formula & case & functional & remark & mixing energy relative to isostructural WTe2 and NbTe2 sheets [meV atom⁻¹] \\
\hline
NbWTe4 & ultrathin sheet & DFT (r2SCAN) & doubtful: the cell and its end members may not have kept one structure & 7.655 \\